When one impact of a neutral 15 eV He atom on pristine W(100) (incident along the normal, on a line that passes 1.81 Å from W at the top and 1.89 Å from W at the top, slab at 0 K, depths below the host's highest atom, negative above it) is calculated with r²SCAN molecular dynamics (remark: one trajectory, not a mean), the r(projectile–nearest atom) at t = 301.3 fs is 1.66 Å.
We ran r²SCAN molecular dynamics on one impact of a neutral 25 eV He atom on clean Si(100)-p(2×2) with buckled dimers (incident along the normal, on a line that passes 1.79 Å from Si at the top and 0.84 Å from Si 1.4 Å below the top, slab at 0 K, depths below the host's highest atom, negative above it) (remark: one trajectory, not a mean) and found that its r(projectile–nearest atom) at t = 453.6 fs is 2.05 Å.
We ran r²SCAN molecular dynamics on one impact of a neutral 56 eV Ar atom on graphite(0001) (incident along the normal, aimed at a point 0.1 Å from the middle of the widest gap between the top atoms, on a line that passes 1.32 Å from C at the top and 1.36 Å from C at the top, slab at 0 K, depths below the host's highest atom, negative above it) (remark: one trajectory, not a mean) and found that its r(projectile–nearest atom) at t = 37.3 fs is 2.33 Å, its r(projectile–nearest atom) at t = 78.1 fs is 2.29 Å, its r(projectile–nearest atom) at t = 105.5 fs is 2.82 Å, its r(projectile–nearest atom) at t = 116.1 fs is 2.95 Å, its r(projectile–nearest atom) at t = 127 fs is 2.88 Å and its r(projectile–nearest atom) at t = 148.8 fs is 3.62 Å.
When one impact of a neutral 6.8 eV Xe atom on pristine Pt(111) (incident at 45° from the normal, on a line that passes 1.31 Å from Pt at the top and 1.61 Å from Pt at the top, slab at 0 K, depths below the host's highest atom, negative above it) is calculated with r²SCAN molecular dynamics (remark: one trajectory, not a mean), the r(projectile–nearest atom) at t = 1.3 fs is 4.45 Å, the r(projectile–nearest atom) at t = 24 fs is 3.84 Å, the r(projectile–nearest atom) at t = 44.4 fs is 3.33 Å, the r(projectile–nearest atom) at t = 64.8 fs is 2.88 Å, the r(projectile–nearest atom) at t = 85.7 fs is 2.53 Å and the r(projectile–nearest atom) at t = 108.4 fs is 2.43 Å.